Computed values

## tetragonal Pd$_4$AuHgAs in P4/mmm, No. 123
r²SCAN results
⟨V$_{Bader}$⟩(Pd): 16.7 Å³
⟨V$_{Bader}$⟩(Au): 18.4 Å³
⟨V$_{Bader}$⟩(Hg): 17.7 Å³
⟨V$_{Bader}$⟩(As): 14.2 Å³

## triclinic C$_7$H$_7$Ag$_2$BrO$_8$S in P-1, No. 2
r²SCAN+rVV10 results
⟨V$_{Bader}$⟩(Ag): 21.3 Å³
⟨V$_{Bader}$⟩(H): 2.9 Å³
⟨V$_{Bader}$⟩(C): 9.0 Å³
⟨V$_{Bader}$⟩(O): 15.6 Å³
⟨V$_{Bader}$⟩(S): 5.0 Å³
⟨V$_{Bader}$⟩(Br): 34.4 Å³

## monoclinic Pd$_4$AgAu$_3$ in P2/m, No. 10
r²SCAN results
⟨V$_{Bader}$⟩(Pd): 15.4 Å³
⟨V$_{Bader}$⟩(Ag): 15.2 Å³
⟨V$_{Bader}$⟩(Au): 17.4 Å³

## orthorhombic ScRhSb in Pnma, No. 62
r²SCAN results
⟨V$_{Bader}$⟩(Sc): 11.7 Å³
⟨V$_{Bader}$⟩(Rh): 22.1 Å³
⟨V$_{Bader}$⟩(Sb): 23.8 Å³

## CaCuSn2 in Cmcm
r²SCAN results
⟨V$_{Bader}$⟩(Ca): 15.0 Å³
⟨V$_{Bader}$⟩(Cu): 17.7 Å³
⟨V$_{Bader}$⟩(Sn): 29.9 Å³

## monoclinic Hf$_2$ZrNiPd$_3$As$_4$ in Pm, No. 6
r²SCAN results
⟨V$_{Bader}$⟩(Hf): 13.7 Å³
⟨V$_{Bader}$⟩(Zr): 13.9 Å³
⟨V$_{Bader}$⟩(Ni): 13.5 Å³
⟨V$_{Bader}$⟩(Pd): 18.3 Å³
⟨V$_{Bader}$⟩(As): 20.9 Å³

## tetragonal Ag$_3$MnS$_4$ in I-42m, No. 121
r²SCAN results
⟨V$_{Bader}$⟩(Ag): 21.0 Å³
⟨V$_{Bader}$⟩(Mn): 11.0 Å³
⟨V$_{Bader}$⟩(S): 24.8 Å³

## monoclinic Sc$_3$Ni$_3$Si in C2/m, No. 12
r²SCAN results
⟨V$_{Bader}$⟩(Sc): 11.6 Å³
⟨V$_{Bader}$⟩(Ni): 20.0 Å³
⟨V$_{Bader}$⟩(Si): 17.2 Å³

## trigonal KTlRhF$_6$ in P312, No. 149
r²SCAN results
⟨V$_{Bader}$⟩(K): 21.2 Å³
⟨V$_{Bader}$⟩(Tl): 27.6 Å³
⟨V$_{Bader}$⟩(Rh): 11.1 Å³
⟨V$_{Bader}$⟩(F): 16.3 Å³

## monoclinic NiRu$_3$P$_4$ in Pm, No. 6
r²SCAN results
⟨V$_{Bader}$⟩(Ni): 10.3 Å³
⟨V$_{Bader}$⟩(Ru): 13.7 Å³
⟨V$_{Bader}$⟩(P): 13.7 Å³

## HoMg2 in P63/mmc
r²SCAN results
⟨V$_{Bader}$⟩(Ho): 26.0 Å³
⟨V$_{Bader}$⟩(Mg): 20.2 Å³

## orthorhombic La$_5$RhGa$_2$ in Pbam, No. 55
r²SCAN results
⟨V$_{Bader}$⟩(La): 26.9 Å³
⟨V$_{Bader}$⟩(Rh): 32.7 Å³
⟨V$_{Bader}$⟩(Ga): 34.9 Å³